Calculated properties

With DFT-HSE06, we obtain for KInTe$_2$ in I4/mcm a calculated E$_g$ of 1.72 eV.
Calculations on KTmSe$_2$ in R$\bar{3}$m with DFT-HSE06 (remark: 4f levels left out) yield a calculated E$_g$ of 2.77 eV.